DFT-r2SCAN gives In5Zn2Mg4 (space group P2/m) a Drude plasma frequency of 7.35 eV, a Fermi-surface rms average of vF of 11.2 ×10⁵ m/s, a figure of merit ρ0λ of 10.8 ×10⁻¹⁶ Ω m², a min. plasma freq. of 6.67 eV, a max. plasma freq. of 8.07 eV and a ρλ along the most favorable axis of 9.41 ×10⁻¹⁶ Ω m².
DFT-r2SCAN gives Y2Rh2Al (space group Immm) an orbital-resolved DOS at EF for Y 4d (eV⁻¹ per Y atom) of 0.52, an orbital-resolved DOS at EF for Rh 4d (eV⁻¹ per Rh atom) of 0.30 and an orbital-resolved DOS at EF for Al 3p (eV⁻¹ per Al atom) of 0.54.
DFT-HSE06 predicts that TlAs2O6 (space group P-31m) has a calculated lowest direct bandgap of 2.58 eV, a calculated band gap with SOC of 2.17 eV and a calculated smallest direct gap including spin–orbit coupling (SOC) of 2.58 eV.
DFT-r2SCAN predicts that AuBa2F6 (space group Cmce) has an average electron effective mass of 3.60 mₑ.
DFT-r2SCAN predicts that Rh2Ni3B2 (space group C2/m) has a real permittivity ε′ at 633 nm of -7.7 and an imaginary dielectric function ε2(633 nm) of 21.
DFT-r2SCAN predicts that AlAu2Ca (space group R-3m) has an unscreened free-carrier plasma energy ħω_p of 6.77 eV, a lowest of the three principal unscreened plasma energies of 4.00 eV, a first (lowest) plasmon energy of 8.53 eV, a plasmonic quality factor −ε1/ε2 at 633 nm of 1.4, a solar absorptance αs (opaque) of 31 % and a luminous transmittance T_lum for a 10 nm thin film of 52 %.
r²SCAN shifted to the HSE06 gap + SOC gives TlRb5F6 (space group C2/m) a refractive index n (λ → ∞) of 1.54, an ε_inf of 2.38, an index of refraction n for 589 nm light of 1.56, a birefringence Δn at long wavelengths of 0.000, a Δn(589 nm) of 0.000 and an Abbe value of 43.
r²SCAN+U predicts that NpPa2O6 (space group P-3m1) has a Pa spin moment magnitude (with SOC) of 0.33 μ_B, a Np spin moment magnitude (with SOC) of 3.28 μ_B and a net spin moment with SOC of 4.67 μB per formula unit.